Simulation summary

trigonal Sr₂Ni₄GeSi (P3̄m1, No. 164)
functional: r2SCAN meta-GGA
ΔE_f: -0.45 eV/atom

Nb3Ta2N5 (Cm)
functional: rSCAN
calculated E_gap: 0.00 eV

orthorhombic LuB₂C (Pbam, No. 55), (100) surface plane, 13.3 Å slab
functional: SG4
remark: doubtful: it includes the strain energy of another functional's geometry
surface energy γ: 2.90 J/m²

tetragonal Ru₃CuAl₄ (P4/mmm, No. 123)
functional: DFT (PBEsol)
stiffness matrix element C33: 297.9 GPa
stiffness matrix element C44: 117.7 GPa
ν_H: 0.271

triclinic RbCl₃ (P1̄, No. 2), Se substitutional on Cl (site 2 of 3), substituted fraction x = 1/18
functional: PBE0-1/3
calculated widest gap in the density of states around E_F: 3.222 eV
calculated ε(lowest unoccupied) − ε(highest occupied): 3.222 eV
net μ_spin per cell: 1 μB
maximum atom-resolved spin moment: 0.491 μB

tetragonal Ca₂MgAu (P4/mmm, No. 123), (110) surface plane, 10.2 Å slab
functional: sX-LDA
electron work function: 2.97 eV

rhombohedral Ba₆IrPt (R3̄, No. 148)
functional: DFT (PBEsol)
compression modulus: 16 GPa

NiAs-type AlP (P63/mmc), Ru substituting for Al, 1 in 18
functional: MS1
remark: doubtful: it includes the strain energy of another functional's geometry
energy of substitution: 0.32 eV